Simulation summary

HSE06 predicts that the Mn<sub>Ga</sub>–Li<sub>Ga</sub> pair in wurtzite GaN (charge +1, spin 1/2, about Cs symmetry, nucleus: Ga with 4 N at 1.93 to 1.95 Å, 5.19 Å from the atom with the most spin) (remark: the ground state is unsure; may not be the lowest state of this charge; may be spin-contaminated; the isotropic part lacks core polarization) has a ⁶⁹Ga A-tensor eigenvalue of least magnitude of 95.8 MHz, an intermediate-magnitude principal value of the ⁶⁹Ga hyperfine tensor of 98.3 MHz and a ⁶⁹Ga principal hyperfine coupling constant (largest in magnitude) of 99.8 MHz.